Calculations on BaCd3O4 in Cmmm with LDA yield a DOS within ~0.4 eV of EF of 0.137 states/eV per atom.

With HSE06, we obtain for La6Zn4AlSi in I4/mmm, no. 139 a DOS within ~0.4 eV of EF of 0.689 states/eV per atom.

Calculations on LaPo (lanthanum polonide) in Fm-3m, no. 225 with r2SCAN yield a DOS within ~0.4 eV of EF of 0.739 states/eV per atom and a highest Γ-point phonon frequency of the simulation cell of 127.2 cm^-1.

With PBEsol, we obtain for Al2TaNbSe8 in Immm a DOS within ~0.4 eV of EF of 0.256 states/eV per atom.

Calculations on HfZr2As4 in I-42d, no. 122 with HSE06 yield a DOS within ~0.4 eV of EF of 0.133 states/eV per atom and a mixing energy relative to Hf3As4 and Zr3As4 in the I-43d structure of -0.261 meV atom⁻¹.

Calculations on MgPt2Ni in C2/m, no. 12 with HSE06 yield a DOS within ~0.4 eV of EF of 0.245 states/eV per atom, a spin polarization P close to the Fermi level of -18.01 % and a highest spin moment of any atom of 1.344 μB.

Calculations on TiNi4Ga in C2/m, no. 12 with LDA (remark: doubtful: the average over energy may be far from the value at the Fermi level itself, and can even change the other way) yield a DOS within ~0.4 eV of EF of 0.695 states/eV per atom.

Calculations on Zr3Sc3Ru2Pt4 in I4/mmm, no. 139 with HSE06 yield a DOS within ~0.4 eV of EF of 0.467 states/eV per atom.